orthorhombic IrZnGe2 (Cmcm); r2SCAN; volume-normalized absorption cross section of a small nanosphere in water (400–700 nm) 11 μm²/μm³; volume-normalized absorption cross section of a small nanosphere in water (700–1350 nm) 4.9 μm²/μm³
monoclinic Cr3Se2S2 (C2/m); r2SCAN; spontaneous magnetization 0.88 T; electron spin polarisation at ε_F 100 %
orthorhombic LaPd5Sn2 (Immm); r2SCAN; bandgap calculated with spin–orbit coupling (SOC) 0.00 eV
monoclinic CsUO3Cl (P21/m); r2SCAN; average partial charge on cesium by Bader partitioning 0.90 e; average partial charge on uranium by Bader partitioning 2.98 e; average partial charge on oxygen by Bader partitioning -1.05 e; average partial charge on chlorine by Bader partitioning -0.74 e
tetragonal AgIn5Te4Se4 (P-42m); r2SCAN+rVV10; electron mass m* in the basal (ab) plane 0.12 m_0; electron mass parallel to the c-axis 0.14 m_0
rhombohedral HeSiO2 (R-3c); r2SCAN; atomic volume 12 Å³ per atom
rhombohedral Eu3SbO6 (R-3); r2SCAN; Eu 5d contribution to N(E_F) in states per eV per Eu atom 0.036; Eu 4f contribution to N(E_F) in states per eV per Eu atom 3.82; Sb 5s contribution to N(E_F) in states per eV per Sb atom 0.004; Sb 5p contribution to N(E_F) in states per eV per Sb atom 0.006; O 2p contribution to N(E_F) in states per eV per O atom 0.061
monoclinic ordered RhSb0.25As0.75 (Pm); r2SCAN; R(450 nm) 48 %; R(550 nm) 51 %; R(633 nm) 51 %; R(650 nm) 51 %